Neutral antisite magnesium on the gallium sublattice (Mg_Ga) in MgZrGa2 in #123 (32-site supercell) was studied in r²SCAN, where its density of states within about 0.4 eV of the Fermi energy equals 0.292 states/eV per atom.
A sheet of TiMoReS6 was studied in HSE, where its density of states within about 0.4 eV of the Fermi energy equals 0.115 states/eV per atom.
Neutral antisite silicon on the nickel sublattice (Si_Ni) in Hf4NiSi in #124 (24-site supercell) was studied in HSE, where its density of states within about 0.4 eV of the Fermi energy equals 0.638 states/eV per atom.
Within N12, the neutral germanium self-interstitial (Ge_i) in ordered SnSi2.5Ge0.5C3 in #1 (28-site supercell) is found to have a density of states within about 0.4 eV of the Fermi energy of 0.134 states/eV per atom.
Within DFT-LDA, cadmium incorporated on the indium sublattice (Cd_In) in InSn in #187 (1 in every 18 substituted) (remark: doubtful) is found to have a density of states within about 0.4 eV of the Fermi energy of 0.502 states/eV per atom.
Within optB86b-vdW, molybdenum incorporated on the tantalum sublattice (Mo_Ta) in TaCr2 in #227 (with 25% molybdenum) is found to have a density of states within about 0.4 eV of the Fermi energy of 1.195 states/eV per atom.
Boron incorporated on the phosphorus sublattice (B_P) (9-fold site) in Mn3Ru3ZnP4 in #187 (1 in every 12 substituted) was studied in vdW-DF2, where its density of states within about 0.4 eV of the Fermi energy equals 0.714 states/eV per atom, its spin polarization near E_F equals -14.69 %, its net magnetic moment of the simulation cell (spin only) equals 22.13 μB and its highest spin magnetic moment among all atomic sites equals 2.506 μB.
Aluminum incorporated on the niobium sublattice (Al_Nb) in cubic NbC (1 in every 27 substituted) was studied in r²SCAN+rVV10, where its density of states within about 0.4 eV of the Fermi energy equals 0.342 states/eV per atom.